At the HSEsol level, a substitutional Ga impurity at the Si site paired with a substitutional Be impurity at the Si site in 4H-SiC [P6$_{3}$mc] (minimum-energy configuration at every charge state) (remark: the pair may not be bound; not checked against measurements) shows a relaxation volume in charge state -2 with the Fermi level at the valence band maximum of 3.8 Å3, a trace of the relaxation volume tensor for q = -2, E$_{F}$ at the CBM of 3.1 Å3, a strain derivative of the defect formation energy, dE_f/dε, for biaxial tension in the (001) plane, q = -2, E$_{F}$ at the VBM of -3 meV/%, a lowest slope of formation energy vs. tensile strain among defect orientations, uniaxial stress along [100], charge -2, Fermi level at the valence band maximum of -34 meV/% and a maximum strain derivative of the defect formation energy over orientations, uniaxial tension along [100], charge state -2, Fermi level at the VBM of 47 meV/%.
At the ωB97M(2) with measured sublimation enthalpies and rev-vdW-DF2's formation energy of the solid level, the reaction Co(acac)2(g) + 2/3 Si3H8(g) → CoSi2(s) + 6/5 CH2CCCCH2(g) + 4 CO(g) + 109/15 H2(g) (acac: acetylacetonate) (remark: the same calculation in ωB97M-V missed its lab check) shows a ΔH$_{rxn}$(298 K) of 7.24 eV.
At the G0W0@r2SCAN + r2SCAN relaxation energies level, a substitutional Y impurity at the C site in Si$_{2}$CN$_{4}$ [Aea2] (remark: an unsure finite-size correction; less sure for a partly filled d or f shell; the host's gap may be too narrow; a doubtful quasiparticle; not converged with the cell's size; not checked against measurements) shows a (3+/2+) charge transition level above the VBM of 1.71 eV.
According to r2SCAN, a substitutional Rh impurity at the Ta site in Ta$_{2}$N [P$\bar{3}$1m] (remark: not checked against measurements) has a defect formation energy of dissolved Rh, chemical potentials fixed by bulk Rh and bulk Ta of 2.15 eV.
According to HISS, interstitial H paired with a substitutional Mg impurity at the Hf site in monoclinic HfO$_{2}$ [P2$_{1}$/c] (spin magnetic moments of 1 and 0 μB in charge states -2 and -3, respectively, metastable in charge state -2) (remark: one charge is never the lowest (negative U); the pair isn't bound at some charges; such values missed their lab check) has a vertical photoionization energy for electron emission from charge state -3 of 4.76 eV.
According to harmonic transition-state theory on RPBE//rev-vdW-DF2, the reaction Rh(EtCp)* + O* → Rh* + cyclo[C(CH2CH3)(O)CHCHCHCH]* on Rh(211) (remark: an adsorbate's ring lies on the surface, and has nearly left its metal; the saddle is only one stage's, and another may be higher; DFT didn't follow the whole path) has a log10 k$_{fwd}$ (s⁻¹ per site, unit coverages) at 200 °C of -10.8, a log10 k$_{fwd}$ (s⁻¹ per site, unit coverages) at 300 °C of -6.8 and a log10 k$_{fwd}$ (s⁻¹ per site, unit coverages) at 400 °C of -3.9.
According to r2SCAN, an In atom (bonded to 7 O; 3.20 Å from the defect) at an O vacancy holding two H (charge 0; as two H on metals; the missing O was bonded to 2 Ga; nearest metals Ga at 1.7 Å, Ga at 1.9 Å, Ga at 2.6 Å, In at 3.4 Å and In at 3.5 Å) in amorphous In-Ga-O with In:Ga = 1:2 (remark: not checked against measurements; a learned potential made the glass; includes a lasting rearrangement of the glass; with the core hole its sign may differ) has an initial-state ΔBE(In 1s) vs. the In mean in the defect-free film of -0.10 eV and an initial-state indium 1s core-electron binding energy minus that of the same atom without the defect of 0.02 eV.
At the ωB97M-V/SMD//B3LYP-D4 level, Si-Ge bond breaking by acid hydrolysis (H$_{3}$O⁺, aqueous) in the Si(OH)$_{3}$-GeH$_{3}$ cluster model of SiGe (1 M etchant, 3 more waters treated explicitly, associative channel) (remark: this method missed its lab check; probably too high, as the hydronium must stay beside the bond) shows an electronic energy change from the isolated reactants to the product complex of -120.3 kJ mol⁻¹.
At the RPBE//r2SCAN+rVV10 level, the reaction O-H* + O-Mg(EtCp)* → (O)2Mg* + EtCpH (later ligand exchange; following O-H* + Mg(EtCp)2 → O-Mg(EtCp)* + EtCpH; the grafted Mg is bonded to one O and one OH of the surface) on a-SiO$_{2}$ (4.1 OH/nm²) (A$_{cell}$ = 1.45 nm²) (remark: r2SCAN+rVV10 missed its lab check on barriers; one patch of a glass that a learned potential made) shows an activation energy, taken as the largest minimum-to-saddle rise of 0.67 eV, an activation barrier for the reverse reaction, starting from the adsorbed products of 0.35 eV and an overall ΔE‡ including the desorption step (greatest rise from any state to any that follows it) of 0.98 eV.
At the r2SCAN+rVV10 level, a freestanding ZrO$_{2}$ membrane with (001) faces and 6 cation layers, derived from the monoclinic P21/c polymorph (2×1 supercell, non-passivated, 1 Nb_Zr and 1 N_O in each 54 Å² cell, dopants placed in the interior (middle) layers) (remark: not checked against measurements) shows a mean doping-induced bond-vector change in cation layer 1 from the surface, averaged over both faces of 0.02 Å, a mean doping-induced bond-vector change in cation layer 2 from the surface, averaged over both faces of 0.03 Å and a mean doping-induced bond-vector change in cation layer 3 from the surface, averaged over both faces of 0.06 Å.
According to transition-state theory on r2SCAN+rVV10, an isolated Sb adatom at the A-type step (square microfacet) of Zn(0001) (remark: this method missed its lab check on barriers) has a per-path rate constant for hopping along the foot of the step at 25 °C of 900 s⁻¹, a per-path rate constant for hopping along the foot of the step at 100 °C of 72000 s⁻¹, a per-path rate constant for hopping along the foot of the step at 250 °C of 1.1e+07 s⁻¹ and a per-path rate constant for hopping along the foot of the step at 400 °C of 1.7e+08 s⁻¹.
According to BEEF-vdW on rev-vdW-DF2 geometries, an ordered monolayer of the phosphonic acid C4H11O3P (R-PO(OH)2 → RPO3* + H2, R = butyl) on clean gold (111) surface (remark: this kind of calculation missed its lab check; without the herringbone reconstruction) has a packing density with the lowest energy per molecule among 3.43, 3.92 and 4.58 of 3.92 molecules/nm².
At the RPBE-D3//r2SCAN+rVV10 level, HNMe2 adsorbed on bare β-Si3N4(10-10) (non-dissociative adsorption, θ = 0.76 nm⁻²) (remark: not checked against measurements; a bond of the surface opens) shows a binding energy to the surface (negative if bound) of -2.54 eV.
At the ωB97M(2) with measured sublimation enthalpies and rev-vdW-DF2's formation energy of the solid level, the reaction Sc(Me-amd)Cp2(g) + SiH3Cl(g) → ScSi(s) + 5/2 CpH(g) + 3/2 HCN(g) + 9/4 H2(g) + 1/4 N2(g) + HCl(g) (Me-amd: N,N'-dimethylacetamidinate) (remark: the same calculation in ωB97M-V missed its lab check) shows a ΔH$_{rxn}$(298 K) of 5.92 eV.
At the HSE06 on r2SCAN geometries level, an O atom (bonded to 3 In and 1 Zn; 3.26 Å from the defect) at an O vacancy holding one H (charge -1; as H on metal; the missing O was bonded to 1 In and 2 Zn; nearest metals Zn at 1.8 Å, In at 2.4 Å, Zn at 2.4 Å, In at 3.4 Å and Zn at 3.7 Å) in amorphous In-Zn oxide (In:Zn = 1:1) (remark: such values missed their lab check; a learned potential made the glass; it may ionize in a larger cell; metals trap two of the electrons, and in HSE06 such forms are almost never as stable as charge +1; the sign means little, as η is near 1) shows a C_Q(¹⁷O) of 2.79 MHz.
At the RPBE//rev-vdW-DF2 level, N$_{2}$H$_{4}$* dissociation to NH$_{2}$NH* + H* on N(CH$_{3}$)$_{2}$/Mo(110) with 4.5 N(CH$_{3}$)$_{2}$ species/nm² (slab cell with a surface area of 1.12 nm²) (remark: the layer rearranges into a higher form than its reference, and a lower one may exist; the reactant is unbound in this method, so this means little) shows an activation energy (E$_{a}$) relative to the adsorbed reactant state of 0.95 eV.